| Crystal | Symmetry | Case | Functional | Remark | Result |
|---|---|---|---|---|---|
| amorphous multicomponent oxide with In, Ga and Zn cations in a mole ratio of 3:2:1 | - | O atom (of a hydroxyl; neighbours Ga at 2.04 Å (which has 5 O), Zn at 2.19 Å (5 O), In at 2.21 Å (7 O); H at 0.974 Å; 0.97 Å from the defect) at interstitial H (charge +1; as a hydroxyl; nearest metals Zn at 2.3 Å, Ga at 2.4 Å, In at 2.6 Å, Ga at 3.0 Å and In at 3.0 Å) | r²SCAN with a full core hole | such values missed their lab check; a learned potential made the glass | E<sub>onset</sub>(with defect) − E<sub>onset</sub>(without defect) for the same atom's O K-edge absorption 1.90 eV; shift in the center of gravity of the O K-edge absorption relative to the same atom without the defect 0.91 eV |
| AlH<sub>2</sub>–N(CH<sub>3</sub>)<sub>3</sub> bond cleavage in adsorbed AlH<sub>2</sub>(N(CH<sub>3</sub>)<sub>3</sub>), leaving AlH<sub>2</sub>* and N(CH<sub>3</sub>)<sub>3</sub>*, on the Al/Ru-terminated (110) surface of RuAl | - | - | optB88-vdW//rev-vdW-DF2 | the same calculation in rev-vdW-DF2 missed its lab check | activation energy from the adsorbed reactant 1.56 eV |
| monoclinic HfO<sub>2</sub> | No. 14 | Al incorporated on the Hf sublattice complexed with Lu incorporated on the Hf sublattice (AlHf–LuHf), charge -1, spin 1/2, about C1 symmetry, nucleus: Hf with 7 O at 2.02 to 2.30 Å, 2.14 Å from the atom with the most spin | PBEsol on HSE06 geometries | this charge is never the stable one; the isotropic part lacks core polarization | isotropic hyperfine coupling constant of ¹⁷⁷Hf -14.9 MHz; ¹⁷⁷Hf anisotropic hyperfine parameter b (A∥ = a + 2b) 1.02 MHz |
| Si(111), with one OH on each top Si atom | - | ordered monolayer of the aminosilane C10H17NSi (O-H* + R-SiMe2(NMe2) → O-SiMe2R* + HNMe2, R = phenyl), Γ = 3.13 molecules nm⁻², 2/cell | rev-vdW-DF2 | this kind of calculation missed its lab check; such changes were mostly too negative; includes a rearrangement of the surface | Φ<sub>coated</sub> − Φ<sub>uncoated</sub> (step in E<sub>vac</sub> at zero band bending) -0.30 eV |
| reaction 5 Mo(N(CH3)2)4(g) + Si3H8(g) → Mo5Si3(s) + 14 HN(CH3)2(g) + 6 CH3NCH2(g) | - | - | ωB97M(2) with measured sublimation enthalpies and rev-vdW-DF2's formation energy of the solid | the same calculation in ωB97M-V missed its lab check | ΔH<sub>rxn</sub>(298 K) -7.38 eV |
| Co | No. 225 | interstitial H paired with interstitial O, 108-site cell, pair separation 5.00 Å, no common host neighbours, H with 6 and O with 6 Co neighbours | r²SCAN | not checked against measurements; r2SCAN overstates cobalt's moment | E<sub>bind</sub> (> 0 attractive, < 0 repulsive) -0.010 eV |
| ordered Hf<sub>0.5</sub>Zr<sub>0.5</sub>O<sub>2</sub> | No. 7 | C incorporated on the O sublattice complexed with Sc incorporated on the Hf sublattice (CO–ScHf), polar o-phase, alternating Hf/Zr (001) layers, q = -1, 3-coordinate O site, defect point group C1 | PBEsol at r²SCAN's lattice | - | C–O bond length at the defect 1.492 angstrom |
| amorphous In-Zn-O with In:Zn = 1:5 | - | O atom (neighbours Zn at 2.02 Å (which has 3 O), Zn at 2.05 Å (4 O), Zn at 2.08 Å (4 O), Zn at 2.11 Å (4 O), Zn at 2.17 Å (4 O); 2.75 Å from the defect) at an O vacancy (charge 0; the missing O was bonded to 4 Zn; nearest metals Zn at 1.7 Å, Zn at 1.8 Å, Zn at 1.9 Å, Zn at 2.1 Å and Zn at 3.2 Å) | r²SCAN | such values missed their lab check; a learned potential made the glass; it may ionize in a larger cell | ¹⁷O quadrupole coupling constant (C_Q) 2.17 MHz; asymmetry parameter η of the electric field gradient tensor 0.38 |
| HF attack on a Si(OH)<sub>3</sub>-OSi(OH)<sub>3</sub> cluster representing SiO<sub>2</sub> with Si–O bond rupture in aqueous medium | - | plus 6 explicit H2O, etchant conc. 1 M, proceeding associatively | ωB97M-V/SMD//B3LYP-D4 | this method missed its lab check | Gibbs free energy of association of the separated reactants into the reactant complex at 25 °C 8.0 kJ mol⁻¹; Gibbs free energy of the first transition state (Si-F bond formation) relative to the separated reactants at 25 °C 44.5 kJ mol⁻¹; Gibbs free energy of the first intermediate (adduct) relative to the separated reactants at 25 °C 25.7 kJ mol⁻¹; free energy of the hydrogen-transfer transition state TS2 with respect to the isolated reactants at 25 °C 31.1 kJ mol⁻¹; ΔG of the second intermediate vs. separated reactants (adduct, 25 °C) 30.0 kJ mol⁻¹; relative Gibbs energy of TS3 (Si-O scission, 25 °C, separated reactants = 0) 33.6 kJ mol⁻¹ |
| GaN | - | Be incorporated on the Ga sublattice complexed with P incorporated on the N sublattice (BeGa–PN), charge 0, spin 1/2, about Cs symmetry, nucleus: Ga with 3 N at 1.92 to 1.93 Å and 1 P at 2.25 Å, 2.25 Å from the atom with the most spin | r²SCAN on HSE06 geometries | the isotropic part lacks core polarization; in a test radical the isotropic part was over 25% off the all-electron value | Fermi contact term for ⁶⁹Ga -45.7 MHz; Ga-69 dipolar hyperfine constant A<sub>dip</sub> (A∥ = A<sub>iso</sub> + 2A_dip) 3.25 MHz |
| OsAl | No. 221 | Fe diffusion by exchange with a vacancy, substitutional on the Al site, paired with V_Al | optB86b-vdW on r²SCAN geometries | not checked against measurements; in the lowest pair an atom of Os has filled the Al vacancy and left its own site empty | impurity–vacancy binding energy (positive if attractive) 0.01 eV |
| S on Co sites at the coincidence-matched bcc Ta(110)/B20 CoSi(001) interface | - | 1.15 nm² of interface per solute atom, supercell with 6:15 surface cells, rotation angle 1°, in-plane strains in Ta of 2.7% and -3.2% | PBEsol | not checked against measurements; an idealized interface, with no sites tried inside the Ta; a lower, rearranged form isn't counted; the interface was relaxed in a higher electronic state; the solute relaxes over 1 Å off that site | solute binding energy at the most stable site relative to a substitutional site in bulk CoSi, negative if bound -4.18 eV |